Computed values

orthorhombic titanium orthosilicate (TiSiO4) (space group Pnc2), -3% biaxial strain in the (001) plane, other dimensions held by GGA-PBE -> electron effective mass 2.23 m_e
hexagonal IrCu (space group P-6m2) by PET-OMat-S (machine-learned potential) -> elastic stiffness coefficient c44 48.49 GPa
hcp yttrium (space group P63/mmc), -1.5% uniaxial strain along [11-20] by GGA-PBEsol -> lowest optical-branch frequency at the BZ center (negative for an imaginary mode) 87.45 cm^-1
MgO, sheet by DFT-LDA -> ionization energy 5.45 eV
tetragonal HfMo2VO8 (space group P-4m2) by LAK -> electronic DOS in a window of about ±0.4 eV centered on the Fermi energy 0.416 states/eV per atom, spin polarization P close to the Fermi level 31.28 %, largest local spin magnetic moment μ_spin 1.779 μ_B
MgMnO3 (space group I4/mcm) by GGA-PBE -> ρ 4.356 g/cm3, mean nearest-neighbour (NN) spacing 1.933 Å, lattice parameter a 5.171 Å, lattice parameter c 7.256 Å, avg. NN distance at the Mg site (8 neighbors) 2.389 Å
orthorhombic ZrMo3Si8 (space group C222) by SevenNet-l3i5 (machine-learned potential) -> volume 14.3 Å³/atom
lithium formate monohydrate (LiCH3O3), at 4 GPa by PBE+D3(BJ) -> calculated band gap Eg 5.09 eV
orthorhombic Sc4Al3N7 (space group Immm), +1.2% biaxial strain in the (001) plane by MACE-MPA-0 (machine-learned potential) -> volume 10.5 Å³/atom
trigonal Pb2Zn2SeSTe2 (space group P3m1) by rSCAN (remark: doubtful: the cell isn't fully relaxed) -> volume 33.0 Å³/atom
orthorhombic In2B4N3P3 (space group Amm2), at 2 GPa by PBE+D3(BJ) -> maximum first-shell In–neighbour separation r_max 2.214 Å, volume change -5.003 %
ilmenite-type manganese metastannate, -2.25% biaxial strain in the (0001) plane by DFT-LDA -> calculated direct band gap 0.239 eV
monoclinic Hf2ZrTiS2Se6 (space group Cm) by r2SCAN+D3(BJ) -> lattice parameter a 25.18 Å, unit-cell edge length b 3.677 Å, lattice parameter c 6.364 Å, ρ 6.021 g/cm3, mean nearest-neighbour (NN) spacing 2.582 Å, conventional unit cell angle β 104.6 degrees
tetragonal Zr2GeSiO8 (space group I-4), +1.6% uniaxial strain along [100] by GLLB-SC -> calculated band gap Eg 6.78 eV
TaNbS2Se2, sheet by GGA-PBEsol -> workfunction 5.02 eV
hexagonal AlBN2 (space group P-6m2) by r2SCAN meta-GGA -> calculated band gap Eg 2.92 eV